Computed values

Ca2DyO6Ru in C2/m, #12 was studied in r²SCAN+rVV10, where its energy separation to the next conduction band at the CBM equals 0.40 eV, its minimum splitting between the top two valence bands near the VBM equals 0.10 eV, its lowest hole effective mass in any crystal direction equals 3.01 m_e, its effective hole mass m_h* along the direction of largest mass equals 5.43 m_e, its splitting between the spin-up and spin-down valence band maxima equals 0.00 eV and its splitting between the top two valence bands at the VBM equals 0.25 eV.
Within r²SCAN, CuInMg2S4 in I-42m, #121 is found to have an energy separation to the next conduction band at the CBM of 1.22 eV, a minimum splitting between the top two valence bands near the VBM of 0.00 eV, a lowest hole effective mass in any crystal direction of 1.81 m_e, an effective hole mass m_h* along the direction of largest mass of 4.21 m_e, a splitting between the spin-up and spin-down valence band maxima of 0.00 eV and a splitting between the top two valence bands at the VBM of 0.00 eV.
CoCu2O2S2Sr2 in I4/mmm, #139 was studied in r²SCAN+rVV10, where its energy separation to the next conduction band at the CBM equals 0.13 eV, its minimum splitting between the top two valence bands near the VBM equals 0.00 eV, its lowest hole effective mass in any crystal direction equals 1.56 m_e, its splitting between the spin-up and spin-down valence band maxima equals 0.00 eV and its splitting between the top two valence bands at the VBM equals 0.24 eV.
Within r²SCAN, B2PbSe4 in I422, #97 is found to have an energy separation to the next conduction band at the CBM of 0.57 eV, a minimum splitting between the top two valence bands near the VBM of 0.29 eV, a lowest hole effective mass in any crystal direction of 0.47 m_e, an effective hole mass m_h* along the direction of largest mass of 0.77 m_e, a splitting between the spin-up and spin-down valence band maxima of 0.00 eV and a splitting between the top two valence bands at the VBM of 0.52 eV.
stannite CuGaS4Zn2 was studied in r²SCAN, where its energy separation to the next conduction band at the CBM equals 1.03 eV, its minimum splitting between the top two valence bands near the VBM equals 0.02 eV, its lowest hole effective mass in any crystal direction equals 1.04 m_e, its effective hole mass m_h* along the direction of largest mass equals 1.18 m_e, its splitting between the spin-up and spin-down valence band maxima equals 0.00 eV and its splitting between the top two valence bands at the VBM equals 0.08 eV.
palladium selenate (PdSeO4) in C2/c, #15 was studied in r²SCAN, where its energy separation to the next conduction band at the CBM equals 0.11 eV, its minimum splitting between the top two valence bands near the VBM equals 0.06 eV, its lowest hole effective mass in any crystal direction equals 3.77 m_e, its effective hole mass m_h* along the direction of largest mass equals 6.98 m_e, its splitting between the spin-up and spin-down valence band maxima equals 0.00 eV and its splitting between the top two valence bands at the VBM equals 0.12 eV.
ZnTiNb2O8 in C2/c was studied in r²SCAN+rVV10, where its energy separation to the next conduction band at the CBM equals 0.04 eV, its minimum splitting between the top two valence bands near the VBM equals 0.00 eV, its lowest hole effective mass in any crystal direction equals 1.91 m_e, its effective hole mass m_h* along the direction of largest mass equals 3.00 m_e, its splitting between the spin-up and spin-down valence band maxima equals 0.00 eV and its splitting between the top two valence bands at the VBM equals 0.13 eV.
In2O6SnZn in R3, #146 was studied in r²SCAN, where its energy separation to the next conduction band at the CBM equals 4.22 eV, its minimum splitting between the top two valence bands near the VBM equals 0.00 eV, its lowest hole effective mass in any crystal direction equals 3.84 m_e, its effective hole mass m_h* along the direction of largest mass equals 4.55 m_e, its splitting between the spin-up and spin-down valence band maxima equals 0.00 eV and its splitting between the top two valence bands at the VBM equals 0.13 eV.
BeLa3S7Sc in P63, #173 was studied in a calculation of effective masses (r²SCAN on HSE06's structure, without spin-orbit coupling), where its energy separation to the next conduction band at the CBM equals 1.14 eV, its minimum splitting between the top two valence bands near the VBM equals 0.00 eV, its lowest hole effective mass in any crystal direction equals 0.93 m_e, its effective hole mass m_h* along the direction of largest mass equals 1.18 m_e, its splitting between the spin-up and spin-down valence band maxima equals 0.00 eV and its splitting between the top two valence bands at the VBM equals 0.02 eV.
CsO2Tl in P63/mmc, #194 was studied in r²SCAN, where its energy separation to the next conduction band at the CBM equals 0.91 eV, its minimum splitting between the top two valence bands near the VBM equals 0.00 eV, its lowest hole effective mass in any crystal direction equals 1.89 m_e, its effective hole mass m_h* along the direction of largest mass equals 2.23 m_e, its splitting between the spin-up and spin-down valence band maxima equals 0.00 eV and its splitting between the top two valence bands at the VBM equals 0.19 eV.
Ba3In2O6 in I4/mmm was studied in r²SCAN, where its energy separation to the next conduction band at the CBM equals 1.63 eV, its minimum splitting between the top two valence bands near the VBM equals 0.01 eV, its lowest hole effective mass in any crystal direction equals 0.67 m_e, its splitting between the spin-up and spin-down valence band maxima equals 0.00 eV and its splitting between the top two valence bands at the VBM equals 0.03 eV.
Within r²SCAN+rVV10, O4Sc4Se3 in Amm2, #38 is found to have an energy separation to the next conduction band at the CBM of 1.06 eV, a minimum splitting between the top two valence bands near the VBM of 0.46 eV, a lowest hole effective mass in any crystal direction of 0.27 m_e, an effective hole mass m_h* along the direction of largest mass of 1.65 m_e, a splitting between the spin-up and spin-down valence band maxima of 0.00 eV and a splitting between the top two valence bands at the VBM of 0.57 eV.
Within r²SCAN+rVV10, 2H-silver aluminate is found to have an energy separation to the next conduction band at the CBM of 1.70 eV, a minimum splitting between the top two valence bands near the VBM of 0.00 eV, a lowest hole effective mass in any crystal direction of 2.54 m_e, an effective hole mass m_h* along the direction of largest mass of 2.60 m_e, a splitting between the spin-up and spin-down valence band maxima of 0.00 eV and a splitting between the top two valence bands at the VBM of 0.31 eV.
Experiment gives GaAs (F-43m) a hole mass of 0.45 m_e (valence band mass). wurtzite gallium arsenide in P63mc, #186 was studied in r²SCAN+rVV10, where its energy separation to the next conduction band at the CBM equals 0.05 eV, its minimum splitting between the top two valence bands near the VBM equals 0.00 eV, its lowest hole effective mass in any crystal direction equals 0.46 m_e, its effective hole mass m_h* along the direction of largest mass equals 0.79 m_e, its splitting between the spin-up and spin-down valence band maxima equals 0.00 eV and its splitting between the top two valence bands at the VBM equals 0.00 eV.